According to HSE06 ΔSCF on r2SCAN geometries, a Ga atom (neighbours O at 1.85, 1.86, 1.90 and 1.92 Å; nearest metal Ga at 2.87 Å; 1.82 Å from the defect) at an O vacancy (charge +2; the missing O was bonded to 2 Ga and 1 Zn; nearest metals Ga at 1.8 Å, Zn at 2.3 Å, Ga at 2.4 Å, Ga at 3.1 Å and Ga at 3.1 Å) in a-Ga-Zn-O (cation ratio Ga:Zn = 2:1) (remark: not checked against measurements; a learned potential made the glass; without the cell's charged background, about 0.2 eV higher per unit of positive charge) has a ΔBE(Ga 2p) relative to the Ga mean in the defect-free film of 0.93 eV.